DFT results

crystal & symmetry & system & functional & result \\
\hline
LiFeN & No. 186 & -0.75% strain applied along the [0001] axis & PBEsol & energy relative to the unstrained cell 0.239 meV/atom; uniaxial stress, positive in tension -0.718 GPa \\
Ba2ZrSnO6 & No. 123 & (110)-plane biaxial strain: -1.2% & rigid-ion Morse (force field) & energy relative to the unstrained cell 4.787 meV/atom; mean in-plane stress, positive in tension -4.554 GPa \\
cubic dititanium carbide & - & (001) in-plane biaxial strain of +3%, no out-of-plane cell relaxation & GFN1-xTB (tight binding) & energy relative to the unstrained cell 32.09 meV/atom; mean in-plane stress, positive in tension 11.75 GPa \\
InGaS2 & - & sheet, -1.5% biaxial strain in its plane & CHGNet 0.3.0 (machine-learned potential) & energy relative to the unstrained cell 1.575 meV/atom; mean in-plane stress, positive in tension -0.513 N/m \\
yttrium trihydride & No. 225 & (001)-plane biaxial strain: -2.4% & PET-OMat-S (machine-learned potential) & energy relative to the unstrained cell 1.019 meV/atom; mean in-plane stress, positive in tension -1.022 GPa \\
InGa5Al2N8 & I-4m2 & -0.5% biaxial strain in the (001) plane & MACE-MPA-0+D3(BJ) (machine-learned potential) & energy relative to the unstrained cell 0.415 meV/atom; mean in-plane stress, positive in tension -1.101 GPa \\
GaB5P6 & No. 8 & (001)-plane biaxial strain: +0.75% & PBE & energy relative to the unstrained cell 1.631 meV/atom; mean in-plane stress, positive in tension 2.741 GPa \\
CdHgSTe & P2 & -1.5% biaxial strain in the (100) plane & PET-OMat-S (machine-learned potential) & energy relative to the unstrained cell 2.662 meV/atom; mean in-plane stress, positive in tension -1.018 GPa \\
TaNb3N4 & P-6m2 & -0.75% uniaxial strain along [0001] & PET-OMAD-S (machine-learned potential) & energy relative to the unstrained cell 1.232 meV/atom; uniaxial stress, positive in tension -4.830 GPa \\
Hf3SnO8 & No. 38 & (001)-plane biaxial strain: +3.6% & LDA & energy relative to the unstrained cell 47.93 meV/atom; mean in-plane stress, positive in tension 19.22 GPa \\
AgInI2 & - & nanosheet, εxx = +1.6%, other strain components zero, x ∥ shortest lattice vector & PBE & energy relative to the unstrained cell 0.397 meV/atom; uniaxial stress, positive in tension 0.188 N/m \\
BaSrTi2O6 & Amm2 & +3% biaxial strain in the (001) plane & PET-OMat-S (machine-learned potential) & energy relative to the unstrained cell 21.03 meV/atom; mean in-plane stress, positive in tension 8.135 GPa \\
W3MoSe4Te4 & No. 6 & +2.4% [001]/[010] shear strain & r²SCAN+rVV10 & energy relative to the unstrained cell 0.604 meV/atom; shear stress 0.328 GPa \\
cubic BaZrO3 & Pm-3m & -0.8% biaxial strain in the (110) plane & PET-OMAD-S (machine-learned potential) & energy relative to the unstrained cell 1.780 meV/atom; mean in-plane stress, positive in tension -2.474 GPa \\
Sr3Ru2O7 & I4/mmm & -1.5% uniaxial strain along [110] & SevenNet-0 (machine-learned potential) & energy relative to the unstrained cell 1.127 meV/atom; uniaxial stress, positive in tension -1.784 GPa \\
RbKHgO2 & I4mm & -2.4% uniaxial strain along [001] & PBE & energy relative to the unstrained cell 2.938 meV/atom; uniaxial stress, positive in tension -1.625 GPa \\
RbOs2O6 & Fd-3m & -3% uniaxial strain along [001] & PET-MAD-S 1.6 (machine-learned potential) & energy relative to the unstrained cell 6.937 meV/atom; uniaxial stress, positive in tension -5.195 GPa \\
HgZnTe2 & R3m & +1.5% shear strain between [1-100] and [0001] & MACE-MPA-0 (machine-learned potential) & energy relative to the unstrained cell 0.341 meV/atom; shear stress 0.219 GPa \\
Ba4Ti3O10 & No. 64 & +1.2% strain applied along the [010] axis & MACE-MPA-0 (machine-learned potential) & energy relative to the unstrained cell 1.063 meV/atom; uniaxial stress, positive in tension 1.948 GPa \\
ordered Sn0.2Si0.8C & No. 160 & +3% strain applied along the [11-20] axis & PET-OMat-S (machine-learned potential) & energy relative to the unstrained cell 11.31 meV/atom; uniaxial stress, positive in tension 10.15 GPa \\
Ba3SnTi2O9 & No. 123 & -0.8% strain applied along the [001] axis & rigid-ion Morse (force field) & energy relative to the unstrained cell 0.450 meV/atom; uniaxial stress, positive in tension -1.374 GPa \\
EuPbSeTe & R3m & -0.75% biaxial strain in the (0001) plane & SevenNet-0 (machine-learned potential) & energy relative to the unstrained cell 0.564 meV/atom; mean in-plane stress, positive in tension -0.373 GPa \\
Hf4SO7 & No. 1 & -1% strain applied along the [010] axis & LDA & energy relative to the unstrained cell 0.697 meV/atom; uniaxial stress, positive in tension -1.803 GPa \\
ZnGaAlO4 & No. 74 & (001)-plane biaxial strain: +1% & PET-OMAD-S (machine-learned potential) & energy relative to the unstrained cell 1.526 meV/atom; mean in-plane stress, positive in tension 2.452 GPa \\
Cu3PTe4 & No. 121 & (100)-plane biaxial strain: -1% & MACE-MPA-0 (machine-learned potential) & energy relative to the unstrained cell 0.902 meV/atom; mean in-plane stress, positive in tension -0.556 GPa \\
ordered Hf0.5Ti0.5N & No. 59 & +1.2% [010]/[001] shear strain & SevenNet-l3i5 (machine-learned potential) & energy relative to the unstrained cell 0.397 meV/atom; shear stress 0.988 GPa \\
GeSi3 & Fmm2 & -2% biaxial strain in the (100) plane & Tersoff (force field) & energy relative to the unstrained cell 9.410 meV/atom; mean in-plane stress, positive in tension -3.524 GPa \\
ordered Sc0.75In0.25N & No. 166 & +1.5% strain applied along the [1-100] axis & PBE & energy relative to the unstrained cell 2.616 meV/atom; uniaxial stress, positive in tension 4.831 GPa \\
PdNi7 & P2/m & -1.5% biaxial strain in the (001) plane & MACE-MPA-0 (machine-learned potential) & energy relative to the unstrained cell 7.278 meV/atom; mean in-plane stress, positive in tension -6.979 GPa \\
GaIn2BP4 & Pm & +3% shear strain between [010] and [001] & PET-OMat-S+D3(BJ) (machine-learned potential) & energy relative to the unstrained cell 1.755 meV/atom; shear stress 0.936 GPa \\
Fe3Co2Ni & No. 164 & (0001) in-plane biaxial strain of +2.25%, no out-of-plane cell relaxation & EAM (force field) & energy relative to the unstrained cell 14.14 meV/atom; mean in-plane stress, positive in tension 8.379 GPa \\
Ba3RhNbO7 & No. 107 & (100)-plane biaxial strain: -1.2% & PBEsol & energy relative to the unstrained cell 3.609 meV/atom; mean in-plane stress, positive in tension -3.192 GPa \\